Calculated properties

DFT (r2SCAN) gives SrIrZnSn2 (P4/nmm) an interband ε2 at 3 eV of 11 and an interband ε2 at 5 eV of 6.1.
r2SCAN+rVV10 predicts that CsHgTe (Immm) has a hole eff. mass (c direction) of 0.15 mₑ, an effective hole mass parallel to a of 0.92 mₑ and a m*h,b of 13 mₑ.
DFT (r2SCAN) predicts that tetragonal RhNiCaSi2 (I-4m2) has an electric field gradient (EFG) Vzz at calcium nuclei of -0.93 ×10²¹ V/m², an asymmetry parameter of the electric field gradient at Ca of 0.00, a magnitude of the Ca quadrupole coupling constant of 0.917 MHz, a highest nuclear quadrupole resonance frequency of calcium of 0.196 MHz, an electric field gradient (EFG) Vzz at nickel nuclei of -1.04 ×10²¹ V/m² and an asymmetry parameter of the electric field gradient at Ni of 0.00.
DFT (r2SCAN) predicts that orthorhombic Ni2Sr3 (Cmmm) has a real permittivity ε′ at 633 nm of -1.3 and an ε2 at 633 nm of 13.
r2SCAN+rVV10 gives monoclinic NaRbTe5 (Cm) an E_form of -0.53 eV atom⁻¹.
DFT (r2SCAN) predicts that orthorhombic Au5Pd6Ge (Immm) has a DOS(EF) of 0.25 per eV per atom.
r2SCAN+U+rVV10 gives monoclinic CrK2CsCl8 (P2/m) a magnetic moment of 0.18 μB/atom.
DFT (r2SCAN) predicts that Mg2Tl (P-62m) has a stiffness coefficient c11 of 70.2 GPa, a stiffness coefficient c12 of 31.6 GPa, a stiffness coefficient c13 of 36.0 GPa, a stiffness coefficient c33 of 50.2 GPa and a stiffness coefficient c44 of 14.8 GPa.
DFT (r2SCAN) gives tetragonal Pt9CoSc2 (P4/mmm) an avg. Bader vol. (Sc) of 9.0 Å3, an avg. Bader vol. (Co) of 9.9 Å3 and an avg. Bader vol. (Pt) of 17.4 Å3.
DFT (r2SCAN) predicts that orthorhombic Mg6YCa (Amm2) has a stiffness coefficient c11 of 82.4 GPa, a stiffness coefficient c12 of 20.1 GPa, a stiffness coefficient c13 of 13.7 GPa, a stiffness coefficient c22 of 42.4 GPa, a stiffness coefficient c23 of 44.3 GPa and a stiffness coefficient c33 of 52.5 GPa.
DFT (r2SCAN) predicts that monoclinic AgCu3 (C2/m) (remark: metallic, and in good metals electrons carry most of the heat) has a bulk/shear modulus ratio of 3.48, a P-wave velocity VP of 4.53 km s⁻¹, a shear-wave speed cs of 2.06 km s⁻¹, an average sound velocity of 2.33 km s⁻¹, a Debye temperature of 295 K and a minimum lattice thermal conductivity of 0.87 W/(m·K).
DFT (r2SCAN) gives orthorhombic AuSr2 (Pnnm) a free-carrier plasma frequency of 3.22 eV, an rms electron group velocity at EF of 5.44 ×10⁵ m/s, an electrical resistivity times electron MFP of 26.5 ×10⁻¹⁶ Ω m², a minimum plasma frequency of 2.73 eV, a highest plasma frequency ωp in any direction of 3.48 eV and a product of resistivity and electron mean free path along the most favourable axis of 23.3 ×10⁻¹⁶ Ω m².
DFT (r2SCAN) gives PbY2IrO8 (Cmmm) an Ir local moment of 0.43 μB.
DFT (r2SCAN) predicts that monoclinic CuPd6Sb (C2/m) has a DOS(EF) of 0.41 per eV per atom.
DFT (r2SCAN) predicts that Y3ZrP4 (Cmmm) has a ħω_p (intraband, unscreened) of 4.04 eV, a minimum principal-axis bare plasma energy ħω_p,min of 3.97 eV, an energy of the lowest plasmon mode of 1.02 eV, an optical transparency window width ΔE above the plasmon of 0.00 eV, a solar absorptance αs (opaque) of 61 % and a visible light transmittance of a 10 nm film of 37 %.
DFT (r2SCAN) predicts that orthorhombic Cr2LiNaSe4 (Imma) has a T_Curie of 167 K, a molecular-field ordering temperature of 292 K, a Weiss constant θ of 292 K, a width of the magnon spectrum of 79 meV, a magnon stiffness constant D of 71 meV Å² and a micromagnetic exchange stiffness of 1.1 pJ/m.